r2SCAN meta-GGA run on Ti4InBiN2 (P-6m2) finished: formation energy = -1.05 eV/atom
r2SCAN meta-GGA run on Sn₄In₃AgSr₂ (P-4m2) finished: mean interband ε2 from 800 to 2500 nm = 20